First-principles data

Within rev-vdW-DF2, Sc8Pt4Cu2ZnCd (P2/m) (remark: doubtful: it includes the strain energy of another functional's geometry) is found to have a ΔH$_{mix}$ relative to Sc$_{4}$Pt$_{2}$CuZn (R$\bar{3}$m) and Sc$_{4}$Pt$_{2}$CuCd (R$\bar{3}$m) of 1.136 meV per atom.